{"formula": "MoSi2", "sg": "I4/mmm", "case": "cleavage through a sheet of Pd on Mo sites in the (001) plane, C11b structure, 2.44 Pd per nm² or 1 per 4 primitive cells of the plane, neutral cell, cut between atomic planes 1.33 Å apart, with Si outermost on both sides", "xc": "DFT-r2SCAN", "unrelaxed E_sep (opening δ = 0.25 Å) [J m⁻²]": 0.371, "unrelaxed E_sep (opening δ = 0.45 Å) [J m⁻²]": 0.950, "unrelaxed E_sep (opening δ = 0.53 Å) [J m⁻²]": 1.202, "unrelaxed E_sep (opening δ = 0.65 Å) [J m⁻²]": 1.579, "unrelaxed E_sep (opening δ = 0.9 Å) [J m⁻²]": 2.301, "unrelaxed E_sep (opening δ = 1.4 Å) [J m⁻²]": 3.307}
{"formula": "Ir", "sg": "Fm-3m", "case": "(111) cleavage through a layer of substitutional Fe on Ir sites, Fe coverage 3.91 atoms nm⁻² or 1 per 4 primitive 1×1 cells, no net cell charge, cleavage through a 2.22 Å interlayer gap", "xc": "DFT-r2SCAN", "unrelaxed E_sep (opening δ = 0.25 Å) [J m⁻²]": 0.541, "unrelaxed E_sep (opening δ = 0.45 Å) [J m⁻²]": 1.338, "unrelaxed E_sep (opening δ = 0.65 Å) [J m⁻²]": 2.152, "unrelaxed E_sep (opening δ = 0.9 Å) [J m⁻²]": 3.028, "unrelaxed E_sep (opening δ = 1.4 Å) [J m⁻²]": 4.177, "unrelaxed E_sep (opening δ = 2.2 Å) [J m⁻²]": 4.916}
{"formula": "Cu", "sg": "Fm-3m", "case": "cleavage through a sheet of Ag on Cu sites in the (111) plane, 6.03 Ag per nm² or 1 per 3 primitive cells of the plane, neutral cell, cut between atomic planes 2.06 Å apart", "xc": "DFT-r2SCAN", "unrelaxed E_sep (opening δ = 0.25 Å) [J m⁻²]": 0.246, "unrelaxed E_sep (opening δ = 0.45 Å) [J m⁻²]": 0.607, "unrelaxed E_sep (opening δ = 0.65 Å) [J m⁻²]": 0.983, "unrelaxed E_sep (opening δ = 0.9 Å) [J m⁻²]": 1.402, "unrelaxed E_sep (opening δ = 1.4 Å) [J m⁻²]": 2.009, "unrelaxed E_sep (opening δ = 2.2 Å) [J m⁻²]": 2.495}